DFT results

Within r2SCAN meta-GGA, Ag$_{6}$PdF$_{8}$ [P$\bar{3}$1m] is found to have a 11 component of the elastic stiffness tensor in Voigt notation of 98.7 GPa, a 12 component of the elastic stiffness tensor in Voigt notation of 67.2 GPa, a 13 component of the elastic stiffness tensor in Voigt notation of 52.6 GPa, a 33 component of the elastic stiffness tensor in Voigt notation of 53.3 GPa, a 44 component of the elastic stiffness tensor in Voigt notation of 14.0 GPa and a 15 component of the elastic stiffness tensor in Voigt notation of 3.2 GPa.

CoSeO3·H2O [P21/c, #14] was studied in r²SCAN+U+rVV10, where its 44 component of the elastic stiffness tensor in Voigt notation equals 18.2 GPa, its 55 component of the elastic stiffness tensor in Voigt notation equals 32.5 GPa, its 66 component of the elastic stiffness tensor in Voigt notation equals 17.0 GPa, its 15 component of the elastic stiffness tensor in Voigt notation equals -6.0 GPa, its 25 component of the elastic stiffness tensor in Voigt notation equals 2.3 GPa and its 35 component of the elastic stiffness tensor in Voigt notation equals 1.9 GPa.

Within r2SCAN meta-GGA, ZnInSnS4 [Imma] is found to have a 11 component of the elastic stiffness tensor in Voigt notation of 113 GPa, a 12 component of the elastic stiffness tensor in Voigt notation of 38.2 GPa, a 13 component of the elastic stiffness tensor in Voigt notation of 57.3 GPa, a 22 component of the elastic stiffness tensor in Voigt notation of 121 GPa, a 23 component of the elastic stiffness tensor in Voigt notation of 63.1 GPa and a 33 component of the elastic stiffness tensor in Voigt notation of 95.0 GPa.

C$_{6}$H$_{6}$N$_{2}$S [P2$_{1}$/c] was studied in r²SCAN+rVV10, where its 46 component of the elastic stiffness tensor in Voigt notation equals 1.7 GPa.

Within r2SCAN meta-GGA, Ca3LaRhO6 [R-3c] is found to have a 11 component of the elastic stiffness tensor in Voigt notation of 149 GPa, a 12 component of the elastic stiffness tensor in Voigt notation of 95.5 GPa, a 13 component of the elastic stiffness tensor in Voigt notation of 89.2 GPa, a 33 component of the elastic stiffness tensor in Voigt notation of 258 GPa, a 44 component of the elastic stiffness tensor in Voigt notation of 50.1 GPa and a 14 component of the elastic stiffness tensor in Voigt notation of 11.4 GPa.

MgPd2 [C2/m] was studied in r2SCAN meta-GGA, where its 44 component of the elastic stiffness tensor in Voigt notation equals 59.3 GPa, its 55 component of the elastic stiffness tensor in Voigt notation equals 34.8 GPa, its 66 component of the elastic stiffness tensor in Voigt notation equals 71.7 GPa, its 15 component of the elastic stiffness tensor in Voigt notation equals 33.2 GPa, its 25 component of the elastic stiffness tensor in Voigt notation equals -11.0 GPa and its 35 component of the elastic stiffness tensor in Voigt notation equals -18.4 GPa.

TiNb3Mo [Cm] was studied in r2SCAN meta-GGA, where its 46 component of the elastic stiffness tensor in Voigt notation equals -21.9 GPa.

CeCoSi$_{2}$ [Cmcm] was studied in r2SCAN meta-GGA, where its 44 component of the elastic stiffness tensor in Voigt notation equals 92.3 GPa, its 55 component of the elastic stiffness tensor in Voigt notation equals 53.5 GPa and its 66 component of the elastic stiffness tensor in Voigt notation equals 82.6 GPa.

CuGaRhO$_{4}$ [P4$_{1}$22] was studied in r2SCAN meta-GGA, where its 11 component of the elastic stiffness tensor in Voigt notation equals 319 GPa, its 12 component of the elastic stiffness tensor in Voigt notation equals 152 GPa, its 13 component of the elastic stiffness tensor in Voigt notation equals 142 GPa, its 33 component of the elastic stiffness tensor in Voigt notation equals 184 GPa, its 44 component of the elastic stiffness tensor in Voigt notation equals 68.0 GPa and its 66 component of the elastic stiffness tensor in Voigt notation equals 73.0 GPa.

Within r2SCAN meta-GGA, W$_{4}$B$_{3}$ [C2/m] is found to have a 46 component of the elastic stiffness tensor in Voigt notation of 30.5 GPa.

Within r2SCAN meta-GGA, TiNbAlC [P6$_{3}$mc] is found to have a 11 component of the elastic stiffness tensor in Voigt notation of 340 GPa, a 12 component of the elastic stiffness tensor in Voigt notation of 87.6 GPa, a 13 component of the elastic stiffness tensor in Voigt notation of 92.1 GPa, a 33 component of the elastic stiffness tensor in Voigt notation of 295 GPa and a 44 component of the elastic stiffness tensor in Voigt notation of 133 GPa.

Within r²SCAN+U+rVV10, C$_{12}$H$_{24}$Ca$_{2}$CoN$_{6}$O$_{24}$ [P$\bar{1}$] is found to have a 11 component of the elastic stiffness tensor in Voigt notation of 41.4 GPa, a 12 component of the elastic stiffness tensor in Voigt notation of 19.5 GPa, a 13 component of the elastic stiffness tensor in Voigt notation of 18.0 GPa, a 22 component of the elastic stiffness tensor in Voigt notation of 33.0 GPa, a 23 component of the elastic stiffness tensor in Voigt notation of 14.8 GPa and a 33 component of the elastic stiffness tensor in Voigt notation of 82.8 GPa.

Dy$_{2}$OsB$_{6}$ [Pbam] was studied in r2SCAN meta-GGA, where its 11 component of the elastic stiffness tensor in Voigt notation equals 476 GPa, its 12 component of the elastic stiffness tensor in Voigt notation equals 62.9 GPa, its 13 component of the elastic stiffness tensor in Voigt notation equals 114 GPa, its 22 component of the elastic stiffness tensor in Voigt notation equals 505 GPa, its 23 component of the elastic stiffness tensor in Voigt notation equals 97.0 GPa and its 33 component of the elastic stiffness tensor in Voigt notation equals 448 GPa.

Within r2SCAN meta-GGA, Mg$_{4}$MnS$_{5}$ [C2/m] is found to have a 44 component of the elastic stiffness tensor in Voigt notation of 56.2 GPa, a 55 component of the elastic stiffness tensor in Voigt notation of 54.9 GPa, a 66 component of the elastic stiffness tensor in Voigt notation of 53.0 GPa, a 15 component of the elastic stiffness tensor in Voigt notation of 0.9 GPa, a 25 component of the elastic stiffness tensor in Voigt notation of 1.9 GPa and a 35 component of the elastic stiffness tensor in Voigt notation of -2.8 GPa.

Within r2SCAN meta-GGA, MnCrNbTe$_{4}$ [Cm] is found to have a 46 component of the elastic stiffness tensor in Voigt notation of 4.9 GPa.

Ba3Te2 [R-3m] was studied in r²SCAN+rVV10, where its 11 component of the elastic stiffness tensor in Voigt notation equals 34.6 GPa, its 12 component of the elastic stiffness tensor in Voigt notation equals 10.9 GPa, its 13 component of the elastic stiffness tensor in Voigt notation equals 14.3 GPa, its 33 component of the elastic stiffness tensor in Voigt notation equals 38.8 GPa, its 44 component of the elastic stiffness tensor in Voigt notation equals 8.4 GPa and its 14 component of the elastic stiffness tensor in Voigt notation equals -3.4 GPa.